{"formula": "zincblende ZnTe", "case": "In dopant on a Zn site (In_Zn), charge +1", "xc": "HSE", "distance from In to Te (the 4 nearest Te) [Å]": 2.79, "stretching force constant between In and Te (the 4 nearest Te) [eV/Å²]": 5.1}